First-principles data

α-cristobalite SiO2(101) with 2.4 OSiMe3 and 2.4 OH per nm², recoil ejection of OH from the surface, kick along the outward normal to the group OH as a whole, which has 1 O-Si bond to the surface and whose O lies 4.38 Å below the highest atom, 1.63 nm² cell at 0 K, one trajectory after a recoil of 7.402 eV by r2SCAN molecular dynamics => out-of-plane translational kinetic energy of the OH group at time 87.02 fs 0.49 eV, out-of-plane translational kinetic energy of the OH group at time 109.52 fs 0.46 eV, out-of-plane translational kinetic energy of the OH group at time 130.52 fs 0.45 eV, out-of-plane translational kinetic energy of the OH group at time 153.02 fs 0.44 eV, out-of-plane translational kinetic energy of the OH group at time 175.52 fs 0.43 eV, out-of-plane translational kinetic energy of the OH group at time 198.02 fs 0.42 eV